First-principles data

formula  space group  system  lab value  method  net moment [μB per atom]
tetrataenite (NiFe)  -  -  Fe0.5Ni0.5 (alloy, Fm-3m): saturation moment per atom 1.56 μB (single crystal, 300 K, disordered, volume magnetization)  revPBE  1.64
CrPF  #187  fixed WPF cell  -  PBE+U  1.19